Q: What does HSE06 give for a nearest-neighbor $\mathrm{V_{Zn}}$–$\mathrm{Si_{Ga}}$ pair in InGaZnO$_{4}$ (P2/m) (Ga and Zn ordered in rows, charge 0, spin 1/2, about C1 symmetry, nucleus: O with 1 Ga at 1.89 Å and 1 Zn at 1.99 Å, with the most spin) (remark: this charge is never the stable one)?
A: The a$_{iso}$(¹⁷O) is -47.5 MHz, the ¹⁷O dipolar hyperfine coupling T (A∥ = a$_{iso}$ + 2T) is -127 MHz, the C$_{Q}$(¹⁷O) is -13.8 MHz, the electric field gradient asymmetry parameter is 0.41, the spin density integrated over the atom's Voronoi cell is 0.855 electrons and the N$_{s}$↑ − N$_{s}$↓ in the atom's PAW sphere is 0.012 electrons.

Task: estimate the ωB97X-D3(BJ) result for the reactant complex of the gas-phase ligand exchange MoH2Cp2 + Zn(C2H5)2 → MoH(C2H5)Cp2 + ZnH(C2H5) (singlet).
Answer: distance between the Mo and H atoms whose bond is broken in the reaction 1.69 Å, Mayer bond order of the reaction's scissile Mo–H bond 0.75, distance between the Zn and C atoms whose bond is broken in the reaction 2.00 Å, Mayer bond order of the reaction's scissile Zn–C bond 0.93, r(Mo–C) for the bond made in the reaction 4.17 Å and MBO(Mo–C) for the bond formed during the reaction 0.00

Q: What does optB88-vdW//r2SCAN+rVV10 give for the reaction [C8H11O2Si]* + Ru(tmm)(CO)3 → [C8H11O2Si]Ru(tmm)(CO)2* + CO (Ru(tmm)(CO)3 = tricarbonyl(trimethylenemethane)ruthenium) at a full inhibitor layer of trimethoxy(phenyl)silane (bound by SiPh(OMe)3 + H* → SiC8H11O2* + CH4O; 2.1 per nm²), less one molecule per cell, on non-crystalline SiO$_{2}$ with 4.1 surface OH groups per square nanometer (1.45 nm² cell) (remark: not checked against measurements; one patch of a glass that a learned potential made; the reference layer relaxed to a lower form; the slab has a lower form)?
A: The ΔE$_{rxn}$ (separated reactants → adsorbed products) is 1.18 eV.

Task: estimate the r2SCAN result for an O atom (bonded to 1 In and 2 Zn; 2.55 Å from the defect) at an O vacancy holding one H (charge -1; as H on metal; the missing O was bonded to 4 In; nearest metals In at 1.7 Å, In at 2.2 Å, In at 2.3 Å, In at 2.6 Å and In at 3.7 Å) in a-InGaZnO (In:Ga:Zn = 5:1:6) (remark: such values missed their lab check; a learned potential made the glass; it may ionize in a larger cell; metals trap two of the electrons, and in HSE06 such forms are almost never as stable as charge +1).
Answer: C_Q(¹⁷O) -5.28 MHz and quadrupolar asymmetry parameter η$_{Q}$ 0.38

Task: estimate the ωB97M-V//ωB97X-D3(BJ) result for gaseous TeO2F (name: fluorodioxotellurium).
Answer: O 2p character of the added electron's orbital in the geometry-optimised anion 75 %, Te 5s character of the added electron's orbital in the geometry-optimised anion 9 %, Te 5p character of the added electron's orbital in the geometry-optimised anion 8 %, share of the attached electron's orbital in the relaxed anion not accounted for by the isolated atoms' occupied shells 5 % and root-mean-square orbital radius r$_{rms}$ of the excess electron (relaxed anion) 1.8 Å

Task: estimate the PBE0-D3(BJ)//ωB97X-D3(BJ) result for oxygen atom transfer between PtCl2(CO) and N2O to give PtOCl2(CO) and N2 in the gas phase (remark: the same calculation in ωB97M-V missed its lab check on activation energies; strong spin-orbit coupling is left out).
Answer: H(TS) − H(separated reactants) at 298 K for triplet step 2 of 2 180.9 kJ mol⁻¹

Task: estimate the RPBE//r2SCAN+rVV10 result for the removal of one surface atom as SiI2(g) on H-terminated Si(100)-(2×1), one H per dimer atom, after substituting I for 6.8 H per nm² (1.18 nm² cell) (remark: not checked against measurements; an upper bound).
Answer: E$_{rem}$, lowest value among the sites found, any ligands sourced from the surface 2.84 eV

Task: estimate the r2SCAN on HSE06 geometries result for the point defect $\mathrm{C_{N}}$ in cubic BN (charge 0, spin 1/2, about C3v symmetry, nucleus: B with 4 N at 1.56 to 1.57 Å, 2.91 Å from the atom with the most spin, mean of 3 alike) (remark: in a test radical the isotropic part was over 25% off the all-electron value).
Answer: isotropic ¹¹B hyperfine coupling constant -4.14 MHz and A$_{dip}$(¹¹B) (A∥ = A$_{iso}$ + 2A_dip) 0.50 MHz